PtAgO2 (space group P2/m) by r²SCAN → E_f -0.46 eV atom⁻¹
Nb2Ra5O10 (space group Cmc2_1) by r2SCANh → ε_∞ 3.93, lowest Γ-point optical vibrational wavenumber -74 1/cm, highest optical phonon frequency for q → 0 including the nonanalytic term 793 1/cm
Pb7Hg4Ba3 (space group C2/m) by phonons alone in r2SCAN, at 300 K → r2SCAN electron mean free path at 300 K 2.8 nm
MnGe2 (space group I4/mcm) by r2SCAN+DMFT at 600 K with a fixed double counting → visible light transmittance of a 10 nm metal film (DMFT) 13 %, paramagnetic gap from the DMFT optics calculation 0.0 eV, ratio of DMFT to DFT optical spectral weight up to 0.5 eV 85 %, α(5000 nm) from DMFT 29.0 per μm, DMFT reflectance at 5000 nm 84 %, DMFT solar absorptance of a flat surface 40.6 %
ordered Hg0.2Cd0.8Te (space group R3m) by perturbation theory (r2SCAN) → ε_∞ used in AMSET 8.7
cubic BaSnO3 (space group Pm-3m), temperature: 300, mass of: Ba, mass: 40.0 by Boltzmann equation in r2SCAN, with Ba's mass set to 40 → off-diagonal share of the phonon thermal conductivity at 300 K from r2SCAN Boltzmann transport with one atomic species assigned a different mass 2.54 %, relative weight of four-phonon processes in the scattering of heat-conducting phonons at 300 K after changing the mass of one atomic species (r2SCAN Boltzmann transport) 13.8 %, phonon mean free path at 50% cumulative lattice thermal conductivity at 300 K (BTE, r2SCAN, one element's mass changed) 22.6 nm, κ_L along a at 300 K (BTE, r2SCAN, one element's mass modified) 11.26 W m-1 K-1, phonon thermal conductivity along the b axis at T = 300 K from r²SCAN Boltzmann transport calculations with the mass of one atomic species modified 11.26 W m-1 K-1, lattice thermal conductivity along the c axis at 300 K (BTE, r2SCAN, one element's mass modified) 11.26 W m-1 K-1
Ga4ZnCu (space group I4/mcm) by r²SCAN → atomic volume 16.0 Å^3/atom
Al17O21N3 (space group P1) by HSE → calculated lowest direct bandgap 5.93 eV, calculated density 3.72 g cm⁻³, energy above the convex hull of competing phases 50 meV/atom
In5Hg2Te2 (010) (space group Cmce) by r2SCAN+rVV10 → surface formation energy 0.46 J/m2
HgCu2SiTe3Se (space group Cm) by r²SCAN → r2SCAN Boltzmann-transport lattice thermal conductivity κ_l along the best-conducting direction at 300 K 1.75 W m-1 K-1
chalcopyrite ZnSiSb2, temperature: 300 by GGA-PBEsol → c-axis lattice thermal conductivity at 300 K (BTE, PBEsol) 16.11 W m-1 K-1
Al4Au3Th2Si2 (131) (space group Cmmm) by r²SCAN → surface formation energy 1.41 J/m2
Ag3SiS4 (space group I-42m) by linear response in PBEsol → electron-phonon coupling constant 0.82
In4Pd2Sc (space group P4/mmm) by r²SCAN → atomic volume 20.4 Å^3/atom
Sn4BiTe3 (space group I4/mmm) by r2SCAN+rVV10 → shear modulus 23 GPa, elastic modulus 59 GPa
spinel ZnIn2O4 (space group Fd-3m) by r²SCAN → r2SCAN Boltzmann-transport lattice thermal conductivity κ_l along the best-conducting direction at 300 K 18.20 W m-1 K-1, κ_L(isotopically pure)/κ_L(natural) − 1 (r2SCAN, 300 K) 1.09 %
AlV8C4 (space group C2/m) by r²SCAN → calculated density 5.51 g cm⁻³, energy above the convex hull of competing phases 43 meV/atom, E_coh 6.03 eV atom⁻¹, electronic DOS g(E_F) 0.67 per eV per atom
rutile magnesium fluoride by r²SCAN → bulk elastic modulus 105 GPa [lab value: bulk modulus 101 GPa (TiO2 type)]
FeVAs2 (space group Pmc2_1) by r²SCAN → atomic volume 15.5 Å^3/atom
CsNbCl6 (space group C2/c) by r2SCAN+rVV10 → bulk elastic modulus 15 GPa
manganese distannide (MnSn2) (space group I4/mcm) by r2SCAN+DMFT at 600 K with a fixed double counting, paramagnetic, with an assumed rate for phonons → ρ_DMFT(600 K) 111 micro-ohm cm
ordered Y2Te0.5S2.5 (space group C2/m) by r²SCAN → E_f -2.17 eV atom⁻¹
gallium(III) telluride (Ga2Te3) (space group Cc) by vdW-DF-cx → atomic volume 30.9 Å^3/atom
spinel cadmium chromium sulfide by r²SCAN → calculated density 4.21 g cm⁻³, energy above the convex hull of competing phases -38 meV/atom, E_coh 3.85 eV atom⁻¹ [lab value: density 4.26 g/cm³ (spinel, X-ray)]